Computed values

[r²SCAN] Ba2CaTeO6 in Fm-3m, (110) surface, 11.8 Å film: electron affinity = 2.52 eV